DFT results

With r2SCAN+rVV10, we obtain for K2PmDyS4 (P2/m) an energy of formation of -2.18 eV/atom.
With DFT (r2SCAN), we obtain for La3Co2Sn3 (C2/m) an energy of formation of -0.53 eV/atom.
With DFT (r2SCAN), we obtain for NaPb2IO6 (P21/c) an energy of formation of -1.07 eV/atom.
Calculations on Ba2Au4InSn3 (P-4m2) with DFT (r2SCAN) yield an energy of formation of -0.66 eV/atom.
Calculations on Ni2PdSe4 (P-1) with DFT (r2SCAN) yield an energy of formation of -0.33 eV/atom.
With DFT (r2SCAN), we obtain for Ti4C2SbSe (P-6m2) an energy of formation of -0.99 eV/atom.
Calculations on V2W2Mo5 (P-1) with DFT (r2SCAN) yield an energy of formation of -0.07 eV/atom.
Calculations on CmTeF (P4/nmm) with DFT (r2SCAN) yield an energy of formation of -2.72 eV/atom.
Calculations on LaTiNbO6 (P-31c) with DFT (r2SCAN) yield an energy of formation of -3.37 eV/atom.
Calculations on LiRaZr2F11 (I4/m) with DFT (r2SCAN) yield an energy of formation of -4.01 eV/atom.
With DFT (r2SCAN), we obtain for Mg2Ni3Al (P63/mmc) an energy of formation of -0.34 eV/atom.
Calculations on Y3Mg7Pt4 (C2/m) with DFT (r2SCAN) yield an energy of formation of -0.78 eV/atom.
Calculations on V2MoCr (Imm2) with DFT (r2SCAN) yield an energy of formation of -0.02 eV/atom.
With DFT (r2SCAN), we obtain for Pt2NiAl (P4/mmm) an energy of formation of -0.71 eV/atom.
With DFT (r2SCAN), we obtain for Y6P5Br (C2/m) an energy of formation of -1.86 eV/atom.
With r2SCAN+rVV10, we obtain for RbSrTaSe4 (P21/m) an energy of formation of -1.49 eV/atom.